When the (11-20) delafossite ScAgO2 surface (film 9.6 angstroms in thickness) is calculated with DFT-PBEsol, the surface energy σ is 1.07 J/m2.
We ran SevenNet-l3i5 (machine-learned potential) on neutral H in an interstitial position (H_i) in NbCo4Au (space group F-43m) (24-atom supercell, referenced to the pure elements) and found that its E_form is 0.12 eV.
We ran DFT-PBEsol on a Ga dopant on a Si site (GaSi) in CaRh2Si2 (space group I4/mmm) (substitution level 1/10) and found that its near-Fermi-level density of states (DOS, window half-width ≈ 0.4 eV) is 0.350 states/eV per atom.
When a slab model of the (010) surface of NbMo4 (slab thickness ca. 9 Å, Miller indices {110} in the underlying cubic lattice, Re substitution at the outermost Mo positions) is calculated with SG4, the WF is 4.76 eV.
When a Sr dopant on a K site (SrK) in K2NaMnCl6 (space group I4/m) (substitution level 1/6) is calculated with DFT-PBEsol, the computed widest gap in the density of states around EF is 0.853 eV and the computed ε(lowest unoccupied) − ε(highest occupied) is 0.017 eV.
We ran DFT-HSE06 on B substituting for C in KNiAu3C6N6 (space group P312) (1 in 12) and found that its computed widest gap in the density of states around EF is 1.697 eV, its computed ε(lowest unoccupied) − ε(highest occupied) is 1.228 eV, its net magnetic moment of the simulation cell (spin only) is 3 μB and its highest spin moment of any atom is 1.764 μB.
We ran DFT-r2SCAN on a slab model of the (110) surface of WRh8 (slab thickness ca. 11 Å, Miller indices {100} in the underlying cubic lattice, Co substitution at the outermost Rh positions) and found that its near-Fermi-level density of states (DOS, window half-width ≈ 0.2 eV) is 0.812 states/eV per atom, its spin polarisation near the Fermi level is -16.53 % and its highest spin moment of any atom is 2.098 μB.
When an In dopant on a vanadium site (In_V) in CaV2O6 (space group C2/m) (substitution level 1/6) is calculated with DFT (LDA), the net magnetic moment of the simulation cell (spin only) is 0.000 μB and the highest spin moment of any atom is 0.000 μB.
When a neutral Pb vacancy (site 1 of 4) in Pb4SnSe2Te3 (space group Cm) (30-atom cell) is calculated with DFT-HSE06, the computed widest gap in the density of states around EF is 0.547 eV and the computed ε(lowest unoccupied) − ε(highest occupied) is 0.304 eV.
When a slab model of the (010) surface of Sr2ScSbO6 (thickness ≈ 11 Å, S substituted for the outermost O) is calculated with DFT-HSE06, the ionization potential (IP) is 7.09 eV.
We ran DFT-r2SCAN on Be3ZnS3Se (space group R3m) and found that its unit cell dimension a is 3.583 Å and its unit-cell edge length c is 35.47 Å.
We ran mBEEF on SrPtGa (space group P-6m2) and found that its near-Fermi-level density of states (DOS, window half-width ≈ 0.4 eV) is 0.605 states/eV per atom.
We ran DFT-HSE06 on the (10-10) Hf2TlC surface (space group P63/mmc) (film 11.5 angstroms in thickness) and found that its computed energy band gap is 0.00 eV.
When the (010) Cu2HfS3 surface (space group P21/m) (film 5.5 angstroms in thickness) is calculated with DFT-HSE06, the computed direct gap Eg,dir is 1.181 eV.
When a Ba dopant on a Hf site (BaHf) (15-fold site) in Hf5Si3 (space group P-31m) (substitution level 1/30) is calculated with r2SCAN+SOC (remark: doubtful: it includes the strain energy of another functional's geometry), the substitution energy E_sub is 3.97 eV.
When neutral La on the Ag site (LaAg) in LaAgIn5 (space group P4/mmm) (28-atom supercell, referenced to the pure elements) is calculated with DFT-r2SCAN, the E_form is 1.71 eV.
When a neutral O self-interstitial (O_i) in Ba2LaFeO6 (space group Fm-3m) (30-atom supercell, referenced to the pure elements) is calculated with DFT-PBEsol (remark: not the ground state), the E_form is 0.88 eV.
When the (100) Ir7Rh3 surface (space group C2/m) (film 13.5 angstroms in thickness) is calculated with DFT-HSE06, the near-Fermi-level density of states (DOS, window half-width ≈ 0.2 eV) is 0.919 states/eV per atom.
We ran DFT-r2SCAN on a Bi dopant on a Sn site (BiSn) in Ca3PtGa3Sn2 (space group P31m) (substitution level 1/6) and found that its substitution energy E_sub is -0.35 eV.
We ran PBEsol+U on CsRbMgMnF6 (space group Pmmm) and found that its volume per atom is 14.8 Å³/atom.
We ran HSE06+D3 on InAt3 (space group C2/m) and found that its computed energy band gap is 1.78 eV.
We ran DFT-HSE06 on a Rb dopant on a Cs site (RbCs) in Cs2MoCl4Br2 (space group I4/mmm) (substitution level 1/8) and found that its computed ε(lowest unoccupied) − ε(highest occupied) is 1.400 eV, its net magnetic moment of the simulation cell (spin only) is 8 μB and its highest spin moment of any atom is 1.717 μB.
We ran DFT-HSE06 on a slab model of the (101) surface of TiBi2 (thickness ≈ 9 Å, Sb substituted for the outermost Bi) and found that its near-Fermi-level density of states (DOS, window half-width ≈ 0.2 eV) is 0.469 states/eV per atom.
We ran DFT-HSE06 on the (100) MgAg2GeS4 surface (space group I-4) (film 11.3 angstroms in thickness) and found that its electron affinity (EA) is 4.43 eV.